Simulation summary

crystal & symmetry & theory & energy of mixing from GeSiO4 and TiSiO4 in the Cmmm structure [meV/atom] \\
\hline
TiGeSi$_2$O$_8$ & Immm, No. 71 & RPA@r²SCAN & 25.92 \\